[DFT-LDA] cubic thallium manganese trichloride, neutral thallium vacancy (VTl), 30-atom supercell (remark: doubtful): net spin moment of the cell = 0.005 μB, largest spin moment on one atom = 4.404 μB
[DFT-LDA] Cs2CdS2 (space group No. 72), phosphorus-for-sulfur substitution (PS), 1/12 substitution: net spin moment of the cell = 1 μB, largest spin moment on one atom = 0.860 μB
[r²SCAN] SrCu2O2 (space group No. 141), iridium-for-strontium substitution (IrSr), 10% Ir-doped: net spin moment of the cell = 3 μB
[r2SCAN+rVV10] Cs2Cu3HfF12 (space group R-3m), neutral Cs interstitial, 36-atom cell (remark: not the ground state): net spin moment of the cell = 5 μB, largest spin moment on one atom = 0.714 μB
[GGA-PBEsol] Mg3CdZn3O7 (space group No. 8), neutral magnesium vacancy (VMg) (site 1 of 3), 28-atom supercell (remark: doubtful: the run may have ended in a false, metastable or unconverged electronic or spin state): net spin moment of the cell = 2 μB
[DFT-LDA] Ta2O5 (space group Pmmn), Rh substituting for Ta, 25% Rh (remark: doubtful): net spin moment of the cell = 0.111 μB, largest spin moment on one atom = 0.076 μB
[DFT-LDA] SrTl2SnCl6 (space group R3), Pb substituting for Tl (site 2 of 2), 1 in 8: net spin moment of the cell = 0.997 μB, largest spin moment on one atom = 0.245 μB
[GGA-PBEsol] orthorhombic InS (space group Pnnm), Re substituting for In, 1 in 16 (remark: doubtful: the moment doesn't fit the electron count, so bands are partly filled on this k-mesh): net spin moment of the cell = 1.11 μB, largest spin moment on one atom = 0.659 μB